quartz (SiO2) [P3221], Ge–C defect pair (Ge_{Si}–C_{Si}), overall spin moment 0 μB when the defect charge is 0, 1 μB when it is -1
functional: r2SCAN + one-dimensional multiphonon theory with HSE06 coupling
remark: one charge is never the lowest (negative U); one vibration describes it poorly; from an extrapolated curve; such values missed their lab check badly, and real capture can be far faster
direct multiphonon electron capture cross-section at 300 K, charge state 0: 2.7e-18 cm²

gas-phase protolysis Ni(CH2CHCH2)Cp + CH3C(O)OH → Ni(CH3C(O)O)Cp + CH3CHCH2
functional: transition-state theory with Eckart tunneling on r2SCAN-D4//ωB97X-D3(BJ)
remark: the same calculation in ωB97M-V missed its lab check on rates; needs a change of spin, so may be far slower; another path, which needs no crossing of spins, may set the rate
log10 of the high-pressure-limit rate constant (cm³ molecule⁻¹ s⁻¹) for the triplet pathway at 100 °C: -19.1
log10 of the high-pressure-limit rate constant (cm³ molecule⁻¹ s⁻¹) for the triplet pathway at 200 °C: -18.1
log10 of the high-pressure-limit rate constant (cm³ molecule⁻¹ s⁻¹) for the triplet pathway at 300 °C: -17.3
log10 of the high-pressure-limit rate constant (cm³ molecule⁻¹ s⁻¹) for the triplet pathway at 400 °C: -16.8

Al3 Hf1 [I4/mmm], freestanding nanowire (growth direction [110], diameter 0.48 nm), tI8 D0₂₂ lattice, 6 atoms per period along the axis, as Al4Hf2
functional: RPBE on rescaled r2SCAN geometries
remark: this method missed its lab check on elements' work functions; partly reconstructed from the ideal cut
WF: 3.96 eV

a-HfO2-coated WS2 monolayer, Hf atom (bonded to 6 O at 1.93 to 2.41 Å; 2.5 Å from the defect's centre; 6.1 Å into the amorphous HfO2 from the interface) at an O vacancy (charge +2; 4.2 Å into the amorphous HfO2 from the interface) in a stack
functional: HSE06 ΔSCF on HSE06+D3(BJ) geometries
remark: atoms' shifts narrowly missed their lab check; one small model of the interface; the frozen core made Hf's shifts 21% too large in test molecules
ΔE_B(Hf 4f) relative to the same atom in the defect-free system: 0.78 eV

(0001)-oriented β-Si3N4 with 6.0 NH2 and 6.0 NH surface species per nm², band of the antisymmetric N-C stretch of CH3 bonded to N (one mode per cell) at the reacting site after the step N-H* + Mo(NtBu)2(NMe2)2 → N-Mo(NtBu)2(NMe2)* + HNMe2, A_cell = 1.5 nm²
functional: DFT (PBEsol)
remark: not checked against measurements; the product may have lower forms; rough, from few k-points
in-plane IR intensity per cell (x + y): 10 km/mol

cubic Y2O3, N–F defect pair (N_{O}–F_{O}), charge +1, spin 1/2, about C1 symmetry, nucleus: O with 4 Y at 2.25 to 2.36 Å, 2.99 Å from the atom with the most spin
functional: r2SCAN on HSE06 geometries
¹⁷O NQCC: -0.68 MHz
local spin population from Voronoi analysis: 0.016 electrons

Al(CH3)Cp adsorbed on Al-terminated NiAl(100)
functional: r2SCAN+rVV10//rev-vdW-DF2
remark: the same calculation in rev-vdW-DF2 missed its lab check; an adsorbate's ring lies on the surface, and has nearly left its metal
formation energy relative to Al(s), CH4(g) and H2(g): 5.15 eV

an In dangling bond (backed by two P and one O) near the interface of HfO2 on In-terminated InP(001), 1.0 Å into the InP from interface 2, the lower cation-terminated (001) face of InP against HfO2
functional: HISS
remark: one site in one model; one charge is only metastable; the carrier is trapped on other atoms nearby; the same calculation in HSE06 failed its lab check on Si and SiC
+1/0 CTL relative to the InP VBM: 2.19 eV
+1/-1 CTL relative to the InP VBM: 2.03 eV
0/-1 CTL relative to the InP VBM: 1.87 eV

Mo [Im-3m], W on one Mo site paired with F displaced from the center of a second, vacant Mo site, cell with 108 lattice sites, actual separation 4.29 Å, nominal site separation 5.23 Å, 1 bridging host atom, F 5-fold coordinated to Mo
functional: DFT (r2SCAN)
change in relaxation volume upon pair formation: 0.0 Å^3
maximum host-atom displacement: 0.08 Å
net Bader charge of tungsten: -0.15 e
nearest W–Mo separation: 2.68 Å
distance of the tungsten atom from its nominal lattice position: 0.01 Å
net Bader charge of fluorine: -0.79 e

phosphorus vacancy near the heterointerface of pseudomorphic In0.5Ga0.5P grown on GaAs(001), 0.7 angstroms inside the In0.5Ga0.5P from interface 1, at a site with 3 Ga and 1 In bonds
functional: HISS
remark: one site in one model; a metastable level in HSE06; not converged with the cell's size; the same calculation in HSE06 missed its lab check
-1/-2 CTL relative to the GaAs VBM: 1.53 eV

As1 Ga1 [F-43m], substitutional Ti on the Ga site at the As-core 30° Shockley partial, Burgers vector 1/6⟨112⟩, line along ⟨110⟩, glide plane (111), core structure: glide set, with its core atoms paired along the line, one defect per 16.0 Å of line
functional: DFT (r2SCAN)
d_NN(Ti), bulk, q = 0: 2.51 Å
net charge on the titanium atom from Löwdin population analysis, for the bulk defect with total charge 0: 0.92 e
local magnetic moment of Ti in the bulk host, charge state 0 (Hirshfeld partitioning): 0.88 μB
defect-induced volume change upon relaxation in the bulk, charge 0: 5.9 Å^3

single Mg adatom on the Pt(100) surface
functional: DFT (PBEsol)
remark: the same calculation in r2SCAN+rVV10 missed its lab check on barriers
activation energy for adatom hopping along the easiest direction: 0.763 eV
surface exchange barrier: 1.104 eV

elementary step CH3OH* → CH3O* + H* on Rh(111) precovered with 1.9 cyclopentadienyl groups per nm², lateral cell area: 1.57 nm²
functional: rev-vdW-DF2
remark: this method missed its lab check on clean surfaces' barriers; it binds differently on the clean surface; the clean surface's cell may differ in width
ΔΔE_TS (covered − clean, each vs. gas phase): -0.04 eV

SH-treated Si dangling bond (N3 back-bonded) near the Si3N4/GaN interface on the polar faces, 1.0 Å into amorphous Si3N4 from interface 2 (N face, (000-1), of GaN)
functional: DFT (r2SCAN)
remark: one site in one model; shallow levels aren't counted; a lower structure may be missing; the passivant also bonds to other atoms; the passivant doesn't stay bonded at the defect; the defect moves or rebonds away from this site; a nearby site is lower; a lower state of another sort isn't counted
thermodynamically stable charge state for E_F at the GaN valence band maximum: 3 e
thermodynamically stable charge state at E_F = E_CBM in GaN: 0.00 e

cubic Sc2O3, P replacing O (P_{O})
functional: DFT (r2SCAN)
QTAIM charge of the P atom with the defect in the +7 charge state: 3.89 e

hydroxylated cubic bixbyite In2O3(111) with 3.4 bridging OH groups per nm², reaction O-H* + Ti(OiPr)4 → O-Ti(OiPr)3* + iPrOH (first ligand exchange), lateral cell area of 1.78 nm²
functional: r2SCAN+rVV10
remark: this method missed its lab check on barriers; a more strongly bound state lies off this path
E_a (relative to the adsorbed state): 0.42 eV

diamond cubic Si, Sn–Se defect pair (Sn_{Si}–Se_{Si}), charge +1, spin 1/2, about C3v symmetry, nucleus: Si with 4 Si at 2.35 to 2.36 Å, 5.81 Å from the atom with the most spin, mean of 3 alike
functional: hybrid DFT (HSE06)
remark: probably depends on the cell's size; the isotropic part lacks core polarization
isotropic hyperfine constant a(²⁹Si): -14.0 MHz
axial spin-dipolar term b of the ²⁹Si A-tensor (A∥ = a_iso + 2b): -0.36 MHz

orthorhombic (oIII, Pca2_1) HfO2 with 3.12% of its oxygen sites left vacant without charge compensation, (111)-oriented film under 0% in-plane biaxial strain, Hf32O62 cell, homogeneous polarization reversal in which the polar layers become spacers and the spacers become polar
functional: DFT (PBEsol)
remark: the same calculation in r2SCAN+rVV10 missed its lab check; another path to the same state is lower; real films switch at far lower fields
intrinsic coercive field from the maximum slope of the switching path, forward: 17.6 MV/cm
intrinsic coercive field from max. dE/dP along the path, backward switching: 13.9 MV/cm

amorphous Ga-Zn mixed oxide with a molar Ga-to-Zn ratio of 5:1, Ga atom (neighbours O at 1.80, 1.83, 1.86 and 1.87 Å; nearest metal Ga at 3.04 Å; 3.36 Å from the defect) at an O vacancy holding one H (charge 0; as H on metal; the missing O was bonded to 2 Ga and 1 Zn; nearest metals Ga at 1.6 Å, Zn at 2.1 Å, Ga at 2.8 Å, Ga at 3.1 Å and Ga at 3.2 Å)
functional: LAK on r2SCAN geometries
remark: not checked against measurements; a learned potential made the glass; the isotropic part lacks core polarization; this form is never the stable one in HSE06
Ga-69 isotropic HFCC: 98.0 MHz
principal hyperfine parameter A_ii(⁶⁹Ga), smallest by absolute value: 94.0 MHz
⁶⁹Ga hyperfine tensor eigenvalue of second-largest magnitude: 94.0 MHz
⁶⁹Ga hyperfine tensor eigenvalue of greatest magnitude: 106 MHz

Zn substituting for Sc at the Σ5 (310)[001] symmetric tilt grain boundary in L1_2-Al3Sc, on the most open Sc site of the GB, 1 solute/1.06 nm²
functional: DFT (r2SCAN)
remark: not checked against measurements; the solute relaxes over 1 Å off that site
E_seg vs. substitutional solute in bulk Al3Sc (E_seg < 0: segregation favored): -0.59 eV

CdTe (F-43m) with Cl on 6.25% of the Te sites (9.0×10²⁰ cm⁻³), periodic array of neutral dopants, at the undoped r2SCAN+rVV10 lattice, no spin-orbit coupling
functional: TASK on r2SCAN geometries
remark: the same calculation in HSE06 missed its lab check
rigid-band blue shift of the absorption edge of the undoped host at the same electron density: 1.147 eV
optical effective mass of the undoped host in the rigid-band approximation at the same electron concentration: 0.421 m0
unscreened intraband plasma energy ħω_p of the dopant-free host with the Fermi level rigidly shifted to the same electron density: 1.72 eV

bare, unpassivated (100) TiN, surface Ti atom (bonded to 5 N, and to C of the adsorbate; level with the adsorbate-free surface's top heavy atom) beside intact adsorbed CF3, θ = 0.86 nm⁻²
functional: RPBE ΔSCF on r2SCAN+rVV10 geometries
remark: its lab check passed, but had no case like this
binding energy offset of the titanium 2p3/2 photoemission peak from the substrate's own peak: 0.13 eV

F-terminated Ge(100)-(2×1) (one F per dimer atom), etch step (*Ge)GeF3 + HCl(g) → *GeH + GeClF3(g) (HCl breaking the last Ge-Ge back bond; once the site has reacted with 2 F2), 1.28 nm² slab model
functional: rev-vdW-DF2//r2SCAN+rVV10
remark: r2SCAN+rVV10 missed its lab check on barriers; other bonds change too
forward barrier from the adsorbed state: 1.48 eV
E(TS) − E(separated reactants): 1.13 eV

Si0.5Ge0.5(100)-(2×1), with one Cl on each dimer atom, etch step (*Si)GeCl3 → *SiCl + GeCl2(g) (GeCl2 leaving; once the site has reacted with 2 HCl), at the Ge that starts bonded to Cl at 2.15, Cl at 2.15, Cl at 2.15 and Si at 2.43 Å, whose 2.15 Å bond breaks, whose 2.43 Å bond breaks, 1.22 nm² cell
functional: r2SCAN+rVV10
remark: includes the strain of a crowded layer; one random arrangement of the alloy
zero-point correction to the activation barrier: -0.03 eV